Simulation summary

Task: estimate the TPSS result for zinc-blende cadmium sulfide (space group F4̄3m, No. 216) (biaxial ε_∥ = -3%, (111) plane).
Answer: hole mass (harmonic mean over directions) 0.336 m_e, energy relative to the unstrained cell 13.78 meV/atom and mean in-plane stress, positive in tension -2.825 GPa
In the lab, unstrained CdS (P63mc) shows a hole mass of 0.8 m_e (density-of-states).

Task: estimate the vdW-DF-cx result for MgZn₅O₆ (space group R3, No. 146) (biaxial ε_∥ = +2%, (0001) plane).
Answer: hole mass (harmonic mean over directions) 0.583 m_e